r2SCAN+rVV10 gives the Si<sub>2</sub>Cl<sub>6</sub>–graphene adsorption complex (freestanding sheet) (molecular adsorption, coverage 0.77 nm⁻²) (remark: not checked against measurements) a ΔE<sub>ads</sub> (negative means binding) of -0.47 eV. HSE06 on r2SCAN geometries gives the metal atom (of those within 4 Å) whose 1s level changes most at an O vacancy (charge +2) in amorphous InGaZnO<sub>4</sub> with a low mass density of 5.24 g cm⁻³ (remark: such values missed their lab check; a learned potential made the glass; some sites aren't minima in HSE06; most sites include a lasting rearrangement of the glass) a ⁶⁷Zn QCC magnitude (C_Q), avg. of 20 sites where the metal is Zn of 41.2 MHz, a ⁶⁷Zn NMR quadrupolar coupling magnitude abs(C_Q), lowest of 20 Zn sites of 13.7 MHz, a ⁶⁷Zn C_Q magnitude (max of 20 Zn sites) of 58.3 MHz, a spread (1 s.d.) in the absolute value of the nuclear quadrupole coupling constant C_Q of ⁶⁷Zn among 20 sites where the atom is zinc of 14.3 MHz, a size of the quadrupole coupling C_Q of ⁶⁷Zn (mean over the 11 sites where it's bonded to 3 O) of 51.8 MHz and a size of the quadrupole coupling C_Q of ⁶⁷Zn (mean over the 9 sites where it's bonded to 4 O) of 28.3 MHz. r2SCAN+rVV10 predicts that a surface Si atom (bonded to 4 Ni and Si, and to F of the adsorbate; 0.1 Å above the adsorbate-free surface's top heavy atom) beside reacted HF (split into F (on Si) and H (on Si)) on bare NiSi(010), in the setting Pnma, whose b is the shortest axis (coverage 0.89 per nm²) (remark: the thin slab distorts; the surface is metastable, as it has a lower form; other products may be lower) has a shortest Si-Ni bond distance of 2.26 Å, a Si-Ni bond length (max) of 2.43 Å, an interatomic distance between bonded Si atoms of 2.49 Å and a silicon–fluorine bond distance to the adsorbate of 1.61 Å. BEEF-vdW on rescaled rev-vdW-DF2 geometries predicts that platinum incorporated at one Si lattice site 1.5 Å beneath the IrSi(011) surface (Si-terminated) (c > a > b cell setting) (remark: the same calculation in rev-vdW-DF2 missed its lab check on pure metals) has a substitutional formation energy E<sub>form</sub> (Pt supplied by solid platinum, Si removed to solid silicon) of 2.50 eV. r2SCAN+rVV10 predicts that the reaction ethanedithiol → C2H5S2* + H* (by S-H scission; ethanedithiol = 1,2-ethanedithiol) on bare ruthenium(0001) (in-plane cell area 1.01 nm²) (remark: not checked against measurements) has a reaction energy with the products still adsorbed and the surface annealed, referenced to the separated reactants of -4.40 eV. HSE06 on r2SCAN+rVV10 geometries gives Lu-substituted wurtzite AlN (8.33% cation-site substitution) (stress-free, Al<sub>44</sub>Lu<sub>4</sub>N<sub>48</sub> SQS supercell, one configuration) (remark: this method missed its lab check) a computed VBM–CBM gap (counting any defect levels) of 5.18 eV. r2SCAN + SOC gives LuNiAl (P-62m) (r2SCAN structure) a mean Fermi velocity v<sub>F</sub> of 4.63 ×10⁵ m/s. r2SCAN meta-GGA gives trivalent Ge center back-bonded to two Ge atoms and one O atom near the Ge(001)/Al<sub>2</sub>O<sub>3</sub> interface (0.8 Å into the Ge from interface 1, the upper (001) face of Ge against Al2O3, Fermi level at the VBM of Ge, against H2 molecules) (remark: one site in one model; not checked against measurements) an E^f (q = 0), H-passivated site as reference of 0.79 eV and an E^f (q = -1), H-passivated site as reference of 0.69 eV.